| compound | space group | case | theory | density of states within about 0.4 eV of the Fermi level [states/eV per atom] |
|---|---|---|---|---|
| tetragonal C5HfTi4 | I4/m | neutral carbon monovacancy (VC) (next to 1 Hf and 5 Ti), calculated in a cell of 40 atoms | optB88-vdW | 0.203 |
| tetragonal TiW | I4/mmm | hafnium substitutional on titanium (HfTi) (14-fold site), on 1 of 16 sublattice sites | DFT (r2SCAN) | 1.268 |
| Nb2W2S3Se5 | Pm | neutral Se vacancy (site 3 of 5), 24-atom cell | HISS | 0.252 |
| cubic Al2Ni6Y3 | Im-3m | - | DFT-PBEsol | 0.657 |